CuFeZr3 (C2/m)
functional: PET-OMat-S (machine-learned potential)
remark: doubtful; without LO-TO splitting
highest zone-center phonon frequency: 260 cm⁻¹

SrZn2Al5 (Immm), (100) surface, 10.4 Å film
functional: vdW-DF3-opt2
density of states within about 0.2 eV of the Fermi level: 0.335 states/eV per atom

Ir7Y4Ge6 (Im-3m)
functional: r²SCAN
lattice constant a: 8.360 Å
experiment: a = 8.324 Å (U4Re7Si6 type)

Ba3SrMg2S4Br4 (Amm2)
functional: AM05
remark: doubtful: it includes the strain energy of another functional's geometry
formation energy: -2.08 eV per atom

VTiGe (P4/nmm), (1 0 0) surface, film 10.6 angstroms in thickness
functional: GGA-PBEsol
calculated band gap: 0.00 eV

VTa9Ge6 (Amm2), neutral Ta-on-Ge antisite (site 1 of 4), 32-atom supercell, referenced to the pure elements
functional: r²SCAN+SOC
remark: doubtful: it includes the strain energy of another functional's geometry
formation energy: 2.23 eV

IrV6Ge (Pm-3), Al substituting for Ge, 1 out of 4
functional: r²SCAN
density of states within about 0.4 eV of the Fermi level: 0.929 states/eV per atom

IrUSi3 (I4mm), Pt substituting for Ir, 1 out of 5
functional: PBEsol+SOC
remark: doubtful
density of states within about 0.4 eV of the Fermi level: 1.236 states/eV per atom
net spin moment of the cell: 7.827 μB
largest spin moment on one atom: 1.502 μB
largest orbital moment on one atom, in size: 1.864 μB

Pd3Au2In2Sn (R3m), Pt substituting for Pd (next to 4 Au, 4 In and 3 Pd), 8.33% Pt
functional: GGA-PBEsol
density of states within about 0.4 eV of the Fermi level: 0.346 states/eV per atom

SnIn5Sb3Te (P1), neutral Sb-on-In antisite (site 4 of 5), supercell of 30 atoms
functional: PBE0-1/3
calculated widest gap near the Fermi level: 1.331 eV
calculated gap between filled and empty levels: 1.331 eV

Sn4AuRb3 (Pmmn), (1 0 0) surface, film 10.6 angstroms in thickness
functional: r²SCAN
calculated band gap: 0.18 eV

calcium hexafluoroplumbate(IV) (Fm-3m), vanadium substituting for Pb, 1 out of 4
functional: LC-ωPBE
remark: doubtful: the run may have ended in a false, metastable or unconverged electronic or spin state
calculated widest gap near the Fermi level: 6.367 eV
calculated gap between filled and empty levels: 0.000 eV

InPd4Sr (F-43m), neutral Pd-on-In antisite, 24-atom supercell, referenced to the pure elements
functional: r²SCAN+rVV10
formation energy: 1.36 eV

CuNi2 (C2/c), (0 0 1) surface, film 10.1 angstroms in thickness
functional: EAM (force field)
surface energy: 2.75 J/m²

GaPTe2Se2 (P1)
functional: LDA
remark: doubtful: it relaxed to a cell whose proportions differ from the given one's by over 8%
mean electron effective mass: 0.61 electron masses

Bi2Sn2Ca (R-3m)
functional: PET-OMat-S (machine-learned potential)
bulk modulus: 33 GPa

GaAu2BaGe (Cmme), Cu substituting for Ga, 1 out of 6
functional: r²SCAN
remark: doubtful
substitution energy: 0.85 eV

Ta2Mo3 (R-3m), neutral Mo vacancy (next to 4 Mo and 4 Ta), 35-atom cell
functional: GGA-PBEsol
density of states within about 0.4 eV of the Fermi level: 0.629 states/eV per atom

TiAl3-type InPd3, Ti substituting for Pd (site 2 of 2), 1 out of 24
functional: LDA
density of states within about 0.4 eV of the Fermi level: 0.495 states/eV per atom

Ir3TiLa2Si4 (P-4m2), neutral Ir-site vacancy (5-fold site), 30-atom supercell, referenced to the pure elements
functional: SevenNet-l3i5 (machine-learned potential)
formation energy: 1.86 eV

PtTa (P4/nmm), (1 1 0) surface, film 14.2 angstroms in thickness
functional: EAM (force field)
surface energy: 1.98 J/m²

Al2Ag2La (I4/mmm), (1 0 0) surface, film 6.7 angstroms in thickness
functional: GGA-PBEsol
calculated band gap: 0.00 eV

Hf2Ta2SSe7 (P3m1), Nb substituting for Ta (next to 3 S and 3 Se), 1 in 6
functional: MACE-MPA-0 (machine-learned potential)
remark: doubtful: it includes the strain energy of another functional's geometry
substitution energy: -0.03 eV

Ca2ZnNAs (P21/m), (100) surface, 12.7 Å film
functional: SOGGA
ionization potential: 2.27 eV